Q: What does PBEsol give for ordered Hf<sub>0.5</sub>Zr<sub>0.5</sub>S<sub>2</sub> [C2/m] (remark: doubtful: it includes the strain energy of another functional's geometry)?
A: The E<sub>f</sub> is -1.68 eV atom⁻¹.

Q: What does PBE+D3 give for orthorhombic magnesium germanium nitride [Pna2<sub>1</sub>] (remark: doubtful: it includes the strain energy of another functional's geometry)?
A: The E<sub>f</sub> is -0.64 eV atom⁻¹.

Task: estimate the MACE-MPA-0 (machine-learned potential) result for Ta4Nb2N3 [Cm].
Answer: E<sub>f</sub> -0.90 eV atom⁻¹

Task: estimate the PBE+D4 result for bismuth antimonate [Cmmm] (remark: doubtful: it includes the strain energy of another functional's geometry).
Answer: E<sub>f</sub> -1.15 eV atom⁻¹

Task: estimate the optB86b-vdW result for a two-dimensional structure of BiSbSe<sub>2</sub>Te (remark: doubtful: it includes the strain energy of another functional's geometry).
Answer: E<sub>f</sub> -0.18 eV atom⁻¹

Task: estimate the PBE result for ordered Sc<sub>0.25</sub>In<sub>0.25</sub>Al<sub>0.25</sub>Ga<sub>0.25</sub>N [P2/m] (remark: doubtful: it includes the strain energy of another functional's geometry).
Answer: E<sub>f</sub> -0.60 eV atom⁻¹

Task: estimate the LDA result for In<sub>4</sub>Al<sub>2</sub>P<sub>3</sub>As<sub>3</sub> [Cm].
Answer: E<sub>f</sub> -0.30 eV atom⁻¹

Q: What does PET-OMat-S+D3(BJ) (machine-learned potential) give for a two-dimensional structure of arsenic selenide [P2<sub>1</sub>/c] (1 layer)?
A: The E<sub>f</sub> is 0.04 eV atom⁻¹.

Task: estimate the PBEsol result for ordered Sn<sub>0.125</sub>Si<sub>0.875</sub> [P-43m].
Answer: E<sub>f</sub> 0.09 eV atom⁻¹

Q: What does PBE+D3(BJ) give for ordered Sn<sub>0.75</sub>Ge<sub>0.25</sub>Se<sub>2</sub> [P2/m]?
A: The E<sub>f</sub> is -0.31 eV atom⁻¹.

Q: What does PET-OMAD-S (machine-learned potential) give for TiTa<sub>2</sub>N<sub>3</sub> [I4/mmm]?
A: The E<sub>f</sub> is -1.40 eV atom⁻¹.

Q: What does PBE+D3(BJ) give for ordered GaP<sub>0.4</sub>As<sub>0.6</sub> [Imm2]?
A: The E<sub>f</sub> is -0.36 eV atom⁻¹.